{"compound": "Nb3WMo4", "space_group": "P4/mmm", "system": "Ti substituting for W, 1 in 4", "method": "r2SCAN+SOC", "N(E) within ~0.4 eV of EF [states/eV per atom]": 0.629}
{"compound": "Mg2ZnN2", "space_group": "I4/mmm", "system": "(110) surface, 8.8 Å film", "method": "HSE", "specific surface energy [J/m²]": 0.62}
{"compound": "YTaN2O", "space_group": "Pnma", "system": "(100) surface, 5.7 Å film", "method": "r2SCAN+D3(BJ)-ATM", "E_vac − E_CBM [eV]": 2.44}
{"compound": "Ga3In2P5", "space_group": "No. 5", "expt.": "Ga0.6In0.4P (alloy, F-43m): band gap = 1.85 eV (approximate; 30-35 nm film made by In ion implantation of GaP(111) and annealing)", "method": "HSE12", "theoretical width of the largest electronic gap close to EF [eV]": 2.405, "theoretical occupied-unoccupied gap [eV]": 2.405}
{"compound": "BaCoSi2", "space_group": "Pmmn", "system": "Y substituting for Ba, 1 in 8", "method": "MS1", "remark": "doubtful: it includes the strain energy of another functional's geometry", "substitution energy [eV]": -0.37}
{"compound": "V5Ru2", "space_group": "C2/m", "system": "(001) surface, 13.1 Å film", "method": "r²SCAN", "specific surface energy [J/m²]": 3.19}
{"compound": "Hf2PtSe10Sn2", "space_group": "No. 8", "method": "rVV10", "B0 [GPa]": 34}
{"compound": "Cl2CuFRb", "space_group": "No. 140", "method": "r2SCAN+D4", "heat of formation [eV atom⁻¹]": -1.67}
{"compound": "K2PdHg2Cl8", "space_group": "C2/m", "method": "GW (G0W0 from r2SCAN)", "theoretical band gap [eV]": 4.36}
{"compound": "BaO5RhSr2(010)", "space_group": "No. 71", "system": "8.9 Å film", "method": "GGA-PBEsol", "net spin moment [μ_B/atom]": 0.10}
{"compound": "AgCa3Pd2", "space_group": "No. 123", "method": "r2SCAN+SOC", "N(E) within ~0.4 eV of EF [states/eV per atom]": 0.383}
{"compound": "Cr7Mo", "space_group": "No. 166", "system": "vanadium incorporated on the chromium sublattice (site 3 of 3), 1 in 28", "method": "GGA-PBEsol", "N(E) within ~0.4 eV of EF [states/eV per atom]": 0.784}
{"compound": "AuGaSe2", "space_group": "Pna21", "system": "(010) surface, 8.5 Å film", "method": "HSE", "specific surface energy [J/m²]": 0.11}
{"compound": "1T-NbS2", "system": "tantalum incorporated on the niobium sublattice (Ta_{Nb}), 1 in 9", "method": "r2SCAN+D3(BJ)", "N(E) within ~0.4 eV of EF [states/eV per atom]": 0.489}
{"compound": "HfPtTe8Zr2", "space_group": "No. 156", "system": "bismuth incorporated on the tellurium sublattice (Bi_{Te}) (site 3 of 8), 1 in 32", "method": "r2SCAN+D3(BJ)+SOC", "remark": "doubtful", "N(E) within ~0.4 eV of EF [states/eV per atom]": 0.263}
{"compound": "Sn2SrZn(010)", "space_group": "No. 11", "system": "4.5 Å film", "method": "GGA-PBEsol", "remark": "doubtful", "N(E) within ~0.2 eV of EF [states/eV per atom]": 0.705}